Simulation summary

Within LAK on r²SCAN geometries, an O atom (bonded to 3 In and 1 Zn; 2.25 Å from the defect) at interstitial H (charge -1; as H on metal; nearest metals In at 1.7 Å, Zn at 1.8 Å, In at 2.1 Å, In at 3.3 Å and In at 3.4 Å) in amorphous In-Zn oxide (In:Zn = 2:1) (remark: such values missed their lab check; a learned potential made the glass; usually not the lowest form at this charge) is found to have a ¹⁷O quadrupolar coupling constant C_Q of 1.51 MHz.